Calculated properties

HSE06 gives ordered CsPbI1.75Cl1.25 in Pm, #6 a theoretical band gap of 3.33 eV.
PBEsol+DMFT gives a neutral vacancy on the aluminum sublattice (V_Al) (12-fold site) in FeAl2 in Fd-3m, #227 (24-atom cell) a largest lasting moment of a d shell in the paramagnet of 0.526 μB and a largest instantaneous moment of a d shell of 1.801 μB.
DD-RSH-CAM predicts that ordered W0.5Mo0.5S1.5Te0.5 in R3m, #160 has a theoretical widest gap near the Fermi level of 0.783 eV and a theoretical gap between filled and empty levels of 0.783 eV.
PBEsol gives a (110) film of MgYAuCu (about 7 Å thick, with Ag for the outermost Au) a mean distance to the nearest neighbour of 2.814 Å, a height between the outermost atoms of 4.827 Å and a distance from a replaced site to the nearest atom of the rest of the film of 2.862 Å.
LDA predicts that a neutral In-on-Se antisite (next to 3 Bi and 3 In) in In2Bi2Se5 in P-3m1 (36-atom cell, from the pure elements) has a formation energy of 1.42 eV.
PBEsol gives the (100) surface of LaRhNiGa2 in P4/nmm (8.5 Å film) a surface energy of 1.47 J/m².
HSE06+D3(BJ) gives Sb substituting for S (site 1 of 7) in Ta2Sn2S7Se in P3m1 (1 in 28) a density of states within about 0.4 eV of the Fermi level of 0.258 states/eV per atom.
r²SCAN gives neutral interstitial hydrogen (H_i) in TaCo6Al in P-6m2, #187 (24-atom cell) a largest shift of a host atom of 0.049 Å.
r²SCAN gives a neutral In vacancy in MgRhIn2 in Cmcm (24-atom cell) a density of states within about 0.4 eV of the Fermi level of 0.366 states/eV per atom.
HSE06 gives substitutional scandium on the zirconium site (Sc_Zr) in MgZrRhIn in F-43m, #216 (1 in 16) a substitution energy of 0.27 eV.
r2SCAN+rVV10 predicts that BaReF6 in R-3m (remark: doubtful) has a mean electron effective mass of 4.02 electron masses.
r²SCAN predicts that Zn substituting for Ag in Ag2CdGeSe2Te2 in C2 (1 in 8) has a theoretical gap between filled and empty levels of 0.000 eV.